Calculated properties

- cubic Ba2CeRuO6 (space group #225): r²SCAN nearest-neighbour bond length d(Ru–O) 1.99 Å, nearest-neighbour bond length d(Ce–O) 2.22 Å, nearest-neighbour bond length d(Ba–O) 2.98 Å
- RbPuGeS3 (space group P21/m): r2SCAN+rVV10 nearest-neighbour bond length d(Ge–S) 2.30 Å, nearest-neighbour bond length d(Pu–S) 2.76 Å, nearest-neighbour bond length d(Rb–S) 3.34 Å
- orthorhombic Cr2NiIr (space group #25): r²SCAN nearest-neighbour bond length d(Cr–Ni) 2.58 Å, nearest-neighbour bond length d(Cr–Ir) 2.60 Å
- tetragonal Sc3MgCu2 (space group #123): r²SCAN nearest-neighbour bond length d(Sc–Cu) 2.76 Å, nearest-neighbour bond length d(Sc–Mg) 3.23 Å
- orthorhombic Ga5As3S3 (space group #25): r²SCAN nearest-neighbour bond length d(Ga–S) 2.21 Å, nearest-neighbour bond length d(Ga–As) 2.42 Å
- trigonal Mg2HfPt3 (space group #164): r²SCAN nearest-neighbour bond length d(Hf–Pt) 2.70 Å, nearest-neighbour bond length d(Mg–Pt) 2.72 Å
- LiAgO2 (space group P42/mmc): r²SCAN nearest-neighbour bond length d(Li–O) 1.91 Å, nearest-neighbour bond length d(Ag–O) 2.01 Å
- rhombohedral Cs3Gd2Br9 (space group #167): r2SCAN+rVV10 nearest-neighbour bond length d(Gd–Br) 2.73 Å, nearest-neighbour bond length d(Cs–Br) 3.81 Å
- orthorhombic CsCuBeS2 (space group #67): r²SCAN nearest-neighbour bond length d(Be–S) 2.15 Å, nearest-neighbour bond length d(Cu–S) 2.16 Å, nearest-neighbour bond length d(Cs–S) 3.53 Å
- rhombohedral RbIn(CO3)2 (space group #148): r²SCAN nearest-neighbour bond length d(C–O) 1.29 Å, nearest-neighbour bond length d(In–O) 2.16 Å, nearest-neighbour bond length d(Rb–O) 2.87 Å
- triclinic Cs2In2(Te4O10)(TeO3)2 (space group #2): r²SCAN nearest-neighbour bond length d(Te–O) 1.86 Å, nearest-neighbour bond length d(In–O) 2.16 Å, nearest-neighbour bond length d(Cs–O) 2.99 Å
- cubic KBaRhH6 (space group #216): r²SCAN nearest-neighbour bond length d(Rh–H) 1.66 Å, nearest-neighbour bond length d(Ba–H) 2.85 Å, nearest-neighbour bond length d(K–H) 2.85 Å
- CrRh4Ge2 (space group R-3m): r²SCAN nearest-neighbour bond length d(Rh–Ge) 2.48 Å, nearest-neighbour bond length d(Cr–Rh) 2.54 Å
- orthorhombic PrMgRh (space group #62): r²SCAN nearest-neighbour bond length d(Mg–Rh) 2.75 Å, nearest-neighbour bond length d(Pr–Rh) 3.02 Å
- cubic Nb6WGa (space group #200): r²SCAN shortest Nb–Nb bond length 2.54 Å, nearest-neighbour bond length d(Nb–W) 2.89 Å, nearest-neighbour bond length d(Nb–Ga) 2.91 Å
- monoclinic Sc5Se2 (space group #15): r²SCAN nearest-neighbour bond length d(Sc–Se) 2.69 Å
- orthorhombic Ag2HfS3 (space group #64): r²SCAN nearest-neighbour bond length d(Ag–S) 2.53 Å, nearest-neighbour bond length d(Hf–S) 2.55 Å
- Dy2TmN3 (space group P-3m1): r²SCAN nearest-neighbour bond length d(Tm–N) 2.41 Å, nearest-neighbour bond length d(Dy–N) 2.44 Å
- monoclinic BiCo4O8 (space group #12): r2SCAN+U nearest-neighbour bond length d(Co–O) 1.85 Å, nearest-neighbour bond length d(Bi–O) 2.35 Å
- orthorhombic FeNi2Au (space group #47): r²SCAN nearest-neighbour bond length d(Fe–Ni) 2.46 Å, nearest-neighbour bond length d(Ni–Au) 2.67 Å
- orthorhombic CrP2F (space group #63): r²SCAN nearest-neighbour bond length d(Cr–F) 2.03 Å, shortest P–P bond length 2.22 Å
- Cs2Pm2US6 (space group C2/m): r2SCAN+rVV10 nearest-neighbour bond length d(U–S) 2.73 Å, nearest-neighbour bond length d(Pm–S) 2.82 Å, nearest-neighbour bond length d(Cs–S) 3.50 Å
- hexagonal Sr2Ag7In12 (space group #174): r²SCAN nearest-neighbour bond length d(Ag–In) 2.79 Å, nearest-neighbour bond length d(Sr–Ag) 3.42 Å
- C11H12N2O (space group P21): r2SCAN+rVV10 nearest-neighbour bond length d(C–H) 1.08 Å, nearest-neighbour bond length d(C–O) 1.23 Å, nearest-neighbour bond length d(C–N) 1.28 Å